Simulation summary

| compound | symmetry | system | functional | remark | E$_{surf}$ [J m-2] |
|---|---|---|---|---|---|
| Co1 Ga1 Ge1 | F-43m | (110)-oriented surface, 9.8-Å-thick slab | HSE06 hybrid DFT | doubtful: it includes the strain energy of another functional's geometry | 1.34 |
| Au1 Cs1 F6 | R-3 | (11-20)-oriented surface, 4.0-Å-thick slab | r2SCAN meta-GGA | - | 0.11 |
| Cd5 S3 Te2 | Imm2 | (100)-oriented surface, 8.6-Å-thick slab | PET-OMat-S (machine-learned potential) | - | 0.23 |
| F1 O1 V1 | P4$_1$2$_1$2 | (100)-oriented surface, 9.2-Å-thick slab | r2SCAN meta-GGA | - | 1.13 |
| Ca1 Ge2 Pt1 Si1 | I4mm | (100)-oriented surface, 13.1-Å-thick slab | DFT (PBEsol) | - | 0.89 |
| V4 W5 | C2/m | (001)-oriented surface, 13.0-Å-thick slab | HSE12s | doubtful: it includes the strain energy of another functional's geometry | 3.92 |
| H1 N1 Zr1 | F-43m | (110)-oriented surface, 7.0-Å-thick slab | r2SCAN meta-GGA | - | 1.40 |
| In1 Ni1 Sb1 | F-43m | (110)-oriented surface, 4.4-Å-thick slab | HSE06 hybrid DFT | doubtful: it includes the strain energy of another functional's geometry | 0.74 |
| Co4 Ge6 Mg1 | I-42m | (001)-oriented surface, 8.6-Å-thick slab | HSE06 hybrid DFT | doubtful: it includes the strain energy of another functional's geometry | 1.63 |
| Ga1 Na1 O2 | I-42d | (110)-oriented surface, 5.5-Å-thick slab | DFT (PBEsol) | - | 1.13 |
| Al5 Ti6 W1 | Cmmm | (010)-oriented surface, 6.2-Å-thick slab | r2SCAN meta-GGA | - | 1.91 |
| H6 Ir1 Na1 Pb1 | F-43m | (110)-oriented surface, 10.4-Å-thick slab | SCAN | doubtful: it includes the strain energy of another functional's geometry | 0.26 |